First-principles data

hexagonal Ag5Si (No. 189) / DFT-PBEsol / DOS within ~0.2 eV of E_F: 0.337 states/eV per atom
MgAcGeBr (R-3m), at 0.5 GPa / HSE06+D3(BJ) / calculated smallest direct gap: 1.510 eV